Calculated properties

Task: estimate the LDA result for Zn2GeSiN4 (#7) (remark: doubtful: it includes the strain energy of another functional's geometry).
Answer: formation energy from the elements -0.79 eV atom⁻¹

Q: What does PBEsol+D3(BJ) give for Sn2SiGeO8 (#1) (remark: doubtful: it includes the strain energy of another functional's geometry)?
A: The formation energy from the elements is -1.81 eV atom⁻¹.

Task: estimate the PBE result for Ti2Cd (#139).
Answer: formation energy from the elements -0.07 eV atom⁻¹

Q: What does PBE+D3 give for CdInGaSe4 (I-4) (remark: doubtful: it includes the strain energy of another functional's geometry)?
A: The formation energy from the elements is -0.63 eV atom⁻¹.